## Cm2SeCl4 (C2/c)
r²SCAN+rVV10 results
largest spin moment within a sphere: 6.71 μB
best other order less best altermagnet: -1.4 meV per magnetic atom

## Y2GaSe (R-3m)
r2SCAN results
electrons per atom (filled shells, Y 4d): 2.0
band centre from the Fermi level (filled shells, Y 4d): -2.60 eV
electrons per atom (filled shells, Ga 4s): 1.3
band centre from the Fermi level (filled shells, Ga 4s): -6.04 eV
electrons per atom (filled shells, Ga 4p): 2.3
band centre from the Fermi level (filled shells, Ga 4p): -1.37 eV